First-principles data

Rb2GeCl4Br2 (I4/mmm, #139), Se_Cl, 1 in 16
functional: PET-OMat-S (machine-learned potential)
substitution energy E_sub: 2.56 eV

Sr2CuO2F2 (Fmmm, #69)
functional: r²SCAN
lattice parameter along the a axis: 5.588 Å
cell parameter along the b axis: 5.595 Å
unit cell dimension c: 12.82 Å
mass per unit volume: 5.115 g cm⁻³
avg. NN distance rNN: 2.260 Å
mean Sr–neighbor distance (8 nearest neighbors): 2.547 Å

tin disulfide (R-3m, #166), two-dimensional crystal, 3 layers
functional: rVV10
hole effective mass mh* harmonically averaged over directions: 1.722 m_e

La3Co3Bi(0001) slab (P6_3/m, #176), 8.5 Å film
functional: r²SCAN
avg. NN distance rNN: 2.362 Å
film thickness measured between the outermost atomic centers: 6.703 Å
shortest interatomic contact: 2.076 Å

V2Al (I4/mmm), neutral V vacancy, 27-atom cell
functional: HSE06
N(E) within ~0.4 eV of EF: 0.480 states/eV per atom

BaSr2Ti3O9 (P-3m1, #164), Zr_Ti (site 1 of 2), 1 in 6
functional: PET-MAD-S 1.6 (machine-learned potential)
substitution energy E_sub: -0.45 eV

Hf10ZrTiSn4Ge2 (Imm2)
functional: vdW-DF2
formation enthalpy: -0.24 eV/atom

SrCoSeO6(11-20) slab (P312, #149), 7.3 Å film
functional: r²SCAN+rVV10
max. atomic spin moment ms: 1.963 μB

Zr2PtSi2 (P4/mbm), (100) surface, 12.7 Å film
functional: HSE06
vacuum work function: 3.50 eV

Mn2FeSn (F-43m), (110) surface, 4.2 Å film
functional: HISS
N(E) within ~0.2 eV of EF: 0.325 states/eV per atom
spin polarization near EF: -18.67 %
max. atomic spin moment ms: 4.443 μB

bismuth orthosilicate (I-43d, #220), Cu_Si, 1 in 6
functional: r²SCAN+rVV10
cell spin magnetic moment: 1 μB
max. atomic spin moment ms: 0.127 μB

Ba4P2O(110) slab (Cmce, #64), 6.5 Å film
functional: r²SCAN
electron affinity χ: 1.46 eV

hcp tin(10-11) slab (P6_3/mmc, #194), 10.2 Å film
functional: WC
N(E) within ~0.2 eV of EF: 0.632 states/eV per atom

Ru2CuAl3(010) slab (Cmmm, #65), 18.7 Å film
functional: vdW-DF-cx
remark: doubtful: it includes the strain energy of another functional's geometry
surface energy γ: 2.43 J m-2

TaCoAl5 (P4/mmm, #123), Ru_Co, 1 in 4
functional: PET-OMat-S (machine-learned potential)
substitution energy E_sub: -0.11 eV

HgZn6Te7 (P1, #1), As_Te (site 1 of 7), 1 in 14
functional: r²SCAN
lattice parameter along the a axis: 4.310 Å
cell parameter along the b axis: 7.512 Å
unit cell dimension c: 13.12 Å
average distance from the dopant site to its 4 nearest neighbors: 2.492 Å
relative variation of the volume per atom: -1.887 %

MgAg3Ga3 (R-3, #148), C_i[0], 28-atom cell, from the pure elements
functional: BEEF-vdW
remark: doubtful: it includes the strain energy of another functional's geometry
defect formation enthalpy ΔHf: 1.61 eV

Sr2CuGa (R3m, #160)
functional: PBEsol
N(E) within ~0.2 eV of EF: 0.834 states/eV per atom
average Fermi velocity: 2.927 10⁵ m/s

Ti3AlC2 (P63/mmc)
functional: HSE06
N(E) within ~0.4 eV of EF: 0.231 states/eV per atom

YPd5Sn (P4/mmm), neutral Pd vacancy (12-fold site), 28-atom cell
functional: mBEEF
N(E) within ~0.4 eV of EF: 0.220 states/eV per atom

monoclinic cobalt metagermanate, Ga_Ge, 1 in 8
functional: r²SCAN
lattice parameter along the a axis: 9.621 Å
cell parameter along the b axis: 8.969 Å
unit cell dimension c: 5.153 Å
average distance from the dopant site to its 4 nearest neighbors: 1.846 Å
relative variation of the volume per atom: -0.785 %

DyCuAl(10-10) slab (P-62m, #189), 6.0 Å film
functional: PBEsol
remark: doubtful
vacuum work function: 2.88 eV

NiIn2GeO6 (R3, #146), Fe_Ge, 1 in 4
functional: r²SCAN
substitution energy E_sub: 1.54 eV

Nb5Al3(101) slab (I4/mcm, #140), 4.5 Å film
functional: HSE06
N(E) within ~0.2 eV of EF: 0.472 states/eV per atom